First-principles data

compound, system, method, remark, initial-state ΔBE(O 1s) vs. the O mean in the defect-free film [eV], "O 1s binding energy shift in the initial-state approximation, relative to the same atom without the defect [eV]"
amorphous In-Ga-Zn-O (In:Ga:Zn = 3:2:1), "O atom (bonded to 3 In and 1 Ga; 3.10 Å from the defect) at an O vacancy holding one H (charge +1; as H on metal; the missing O was bonded to 4 In; nearest metals In at 2.0 Å, In at 2.2 Å, In at 2.2 Å, In at 2.3 Å and Ga at 3.3 Å)", r²SCAN, "not checked against measurements; a learned potential made the glass; without the cell's charged background, about 0.2 eV higher per unit of positive charge; with the core hole its sign may differ", 0.37, 0.07